Calculated properties

Crystal  Symmetry  System  lab value  Functional  Result
Mn₂Co₁₁Pt₇  P1̄  (011) surface  -  DFT-r2SCAN  surface energy per unit area 1.97 J/m²
colquiriite-type LiSrAlF₆  -  -  Young's modulus = 109 GPa (trigonal, 300 K)  DFT-r2SCAN  shear modulus of elasticity 32 GPa; E-modulus 82 GPa
pilsenite (Bi₄Te₃)  -  -  -  r2SCAN+D4  bulk elastic modulus 34 GPa
orthorhombic BiSbSe₃  -  -  -  r2SCAN with spin-orbit coupling  spin splitting at the top of the valence band with the r2SCAN meta-GGA 0.000 meV; r2SCAN k-linear spin-splitting coefficient at the VBM 0.00 eV Å; Rashba contribution to the spin texture at the valence band edge (r2SCAN) 0.00 %; conduction-band-edge spin splitting calculated with r²SCAN 0.000 meV; r²SCAN linear spin-splitting constant α_CBM 0.00 eV Å
Hg₃ZnS₄  I4̄2m  -  -  DFT-r2SCAN  ΔE_f -0.40 eV per atom
CuAlSi₂As₄  I4̄  hydrogen interstitial defect (Hᵢ)  -  r2SCAN, against HSE06's band edges  position of the defect's donor level below E_CBM 0.75 eV; acceptor transition level relative to the valence band maximum 0.66 eV; deepest defect level measured from the nearest band edge 0.66 eV; formation energy of H_i⁺ at the VBM 1.22 eV
CdZnTeSe  R3m  -  -  DFT-HSE06  calculated band gap 1.65 eV
olivine-type Ca₂SiS₄  -  -  -  r2SCAN+rVV10  mass per unit volume 2.30 g cm⁻³; E_compound − E_competing phases -33 meV/atom; E_coh per atom 4.86 eV per atom
BaMg₂Ga₂N₄  P4/m  -  -  DFT-r2SCAN  magnetic moment per atom 0.00 μ_B/atom
Mn₅Ga₃Ge₂  Cmcm  -  -  DFT-r2SCAN  ΔE_f -0.12 eV per atom
InAlN₂  Pmc2₁  substitutional zirconium on the aluminum site (Zr_Al)  -  the study of a defect (r2SCAN+rVV10, against HSE06's band edges)  defect formation enthalpy at mid-gap E_F under the growth conditions most favourable to the defect 0.05 eV
Mn₂C  I4₁/amd  -  -  DFT-r2SCAN  ΔE_f 0.00 eV per atom
Ba₃MgAu₅  Pmmn  -  -  DFT-r2SCAN  ΔE_f -0.77 eV per atom
MgPt₂Al₂  I4/mmm  (110) surface  -  DFT-PBEsol  work function Φ 4.52 eV
Ti3GeO8  P-4m2  -  -  DFT-r2SCAN  mass per unit volume 4.25 g cm⁻³; E_compound − E_competing phases 32 meV/atom; E_coh per atom 6.31 eV per atom
LiGdSi2N4  I-4  -  -  DFT-HSE06  calculated band gap 5.13 eV